boron nitride (BN) [F-43m], interstitial H paired with interstitial H, charge +1, spin 1/2, about C3v symmetry, nucleus: B with 4 N at 1.51 to 1.61 Å and 1 H at 1.57 Å, 1.57 Å from the atom with the most spin, mean of 3 alike / HSE06 (remark: this charge is never the stable one) / nuclear quadrupole coupling constant of ¹¹B: -0.71 MHz / η: 0.01 / spin density integrated over the atom's Voronoi cell: 0.007 electrons / integrated s spin density inside the atomic PAW sphere: 0.005 electrons / N_p↑ − N_p↓ in the atom's PAW sphere: -0.007 electrons